- Ga3In2N5 (space group R3m), +1% [11-20] uniaxial strain, lateral dimensions fixed: GFN1-xTB (tight binding) E_strain 0.646 meV/atom, longitudinal stress in uniaxial tension (+) or compression (−) 1.424 GPa
- Ga4SnSb2Te (space group Fmm2), +2.4% biaxial strain in the (001) plane, other dimensions held: DFT-PBEsol E_strain 10.46 meV/atom, mean in-plane stress σ∥ (positive = tensile) 2.274 GPa
- Al3CuCo3 (space group R3m), +3% [0001] uniaxial strain: PET-OMat-S (machine-learned potential) E_strain 7.286 meV/atom, longitudinal stress in uniaxial tension (+) or compression (−) 5.972 GPa
- Zr4PSe5 (space group C2/m), +2.4% equibiaxial strain in (001): PET-OMat-S (machine-learned potential) E_strain 9.843 meV/atom, mean in-plane stress σ∥ (positive = tensile) 2.708 GPa
- Li5PS4Cl2 (space group Amm2), -4.5% uniaxial strain along [010], other dimensions held: PET-OMAD-S (machine-learned potential) E_strain 6.225 meV/atom, longitudinal stress in uniaxial tension (+) or compression (−) -2.567 GPa
- Al4Ga3P6As (space group R3m), +3.6% biaxial strain in (0001), no Poisson relaxation: DFT-PBEsol E_strain 31.61 meV/atom, mean in-plane stress σ∥ (positive = tensile) 6.378 GPa
- La2Ni4CuSi3 (space group P-4m2), -1.5% biaxial strain in the (110) plane, other dimensions held: SevenNet-0 (machine-learned potential) E_strain 5.830 meV/atom, mean in-plane stress σ∥ (positive = tensile) -3.985 GPa
- NiAg8 (space group I4/mmm), +3% equibiaxial strain in (001): EAM (force field) E_strain 6.779 meV/atom, mean in-plane stress σ∥ (positive = tensile) 1.949 GPa
- niobium arsenide (NbAs) (space group I41md), [001], [110] shear strain component = +3.38%: DFT-PBEsol E_strain 4.780 meV/atom, shear stress component 2.917 GPa
- NbTa3Co7Cu (space group P3m1), +1.5% shear strain between [1-100] and [0001]: MACE-MPA-0 (machine-learned potential) E_strain 0.369 meV/atom, shear stress component 0.615 GPa
- TiZrMg2O6 (space group R3), +2.4% biaxial strain in (11-20), no Poisson relaxation: rigid-ion Morse (force field) E_strain 16.74 meV/atom, mean in-plane stress σ∥ (positive = tensile) 9.565 GPa
- zircon-type hafnium orthosilicate, +1% [001] uniaxial strain: DFT-r2SCAN E_strain 1.239 meV/atom, longitudinal stress in uniaxial tension (+) or compression (−) 3.957 GPa
- Cs2GeCl5Br (space group I4mm), -1.5% [001] uniaxial strain: DFT-r2SCAN E_strain 0.328 meV/atom, longitudinal stress in uniaxial tension (+) or compression (−) -0.175 GPa
- UCo5Si3 (space group P4/mmm), +1.5% biaxial strain in the (001) plane: MACE-MPA-0 (machine-learned potential) E_strain 2.775 meV/atom, mean in-plane stress σ∥ (positive = tensile) 2.335 GPa
- Ti4CN3 (space group Cmmm), -1.6% [010] uniaxial strain: PET-OMAD-S (machine-learned potential) E_strain 4.291 meV/atom, longitudinal stress in uniaxial tension (+) or compression (−) -9.411 GPa
- ZnCdSSe (space group R3m), [1-100], [0001] shear strain component = +3.38%: PET-MAD-S 1.6 (machine-learned potential) E_strain 1.530 meV/atom, shear stress component 0.605 GPa
- Ga4Co4Fe4NbTa3 (space group P-43m), -3% equibiaxial strain in (111): DFT-PBEsol (remark: doubtful) E_strain 33.13 meV/atom
- silicon dioxide (SiO2) (space group Ia-3d), +0.75% equibiaxial strain in (111): PET-OMAD-S (machine-learned potential) E_strain 0.764 meV/atom, mean in-plane stress σ∥ (positive = tensile) 0.958 GPa
- BiInO3 (space group Pna21), +1.6% uniaxial strain along [010], other dimensions held: PET-OMAD-S (machine-learned potential) E_strain 1.925 meV/atom, longitudinal stress in uniaxial tension (+) or compression (−) 2.731 GPa
- dichromium boride (Cr2B) (space group I4/mcm), +2% biaxial strain in (001), no Poisson relaxation: MACE-MPA-0 (machine-learned potential) E_strain 15.79 meV/atom, mean in-plane stress σ∥ (positive = tensile) 12.95 GPa
- epsilon-titanium monoxide, -1.5% equibiaxial strain in (0001): DFT-PBEsol E_strain 6.474 meV/atom, mean in-plane stress σ∥ (positive = tensile) -7.123 GPa
- Sn2As2Se5 (space group P-3m1), [1-100], [0001] shear strain component = +1.5%: rev-vdW-DF2 E_strain 0.628 meV/atom, shear stress component 0.520 GPa
- SnSeTe (space group C2/m), +1% biaxial strain in the (100) plane: DFT-PBEsol E_strain 0.507 meV/atom, mean in-plane stress σ∥ (positive = tensile) 0.361 GPa
- Ga4In3Sb3As4 (space group R3m), -3% equibiaxial strain in (10-10): PET-MAD-S 1.6 (machine-learned potential) E_strain 17.63 meV/atom, mean in-plane stress σ∥ (positive = tensile) -3.435 GPa
- Co4TiZrSc2 (space group P4/mmm), +3.6% biaxial strain in (100), no Poisson relaxation: MACE-MPA-0 (machine-learned potential) E_strain 33.55 meV/atom, mean in-plane stress σ∥ (positive = tensile) 9.202 GPa
- γ-trititanium pentoxide (space group C2/c), -3.6% [100] uniaxial strain: PET-MAD-S 1.6 (machine-learned potential) E_strain 5.369 meV/atom, longitudinal stress in uniaxial tension (+) or compression (−) -4.417 GPa
- WZrN2 (space group P-6), -1% equibiaxial strain in (0001): MACE-MPA-0 (machine-learned potential) E_strain 2.772 meV/atom, mean in-plane stress σ∥ (positive = tensile) -3.938 GPa
- Li4NCl (space group R-3m), -1.5% biaxial strain in the (10-10) plane: PET-OMat-S+D3(BJ) (machine-learned potential) E_strain 1.817 meV/atom, mean in-plane stress σ∥ (positive = tensile) -1.667 GPa
- Rh4NiCu5 (space group P3m1), +0.5% biaxial strain in the (0001) plane: PET-OMat-S (machine-learned potential) E_strain 0.710 meV/atom, mean in-plane stress σ∥ (positive = tensile) 1.728 GPa
- In3AlRh2Cu2Fe4Hf4 (space group Fmm2), -0.5% equibiaxial strain in (001): CHGNet 0.3.0 (machine-learned potential) E_strain 0.246 meV/atom, mean in-plane stress σ∥ (positive = tensile) -0.506 GPa
- Ga2K2As3 (space group P21/c), +1.5% [100] uniaxial strain: PET-OMAD-S (machine-learned potential) E_strain 1.036 meV/atom, longitudinal stress in uniaxial tension (+) or compression (−) 0.852 GPa
- RhNiCo2W2 (space group C2), +1.6% biaxial strain in (001), no Poisson relaxation: PET-OMAD-S (machine-learned potential) E_strain 12.43 meV/atom, mean in-plane stress σ∥ (positive = tensile) 9.569 GPa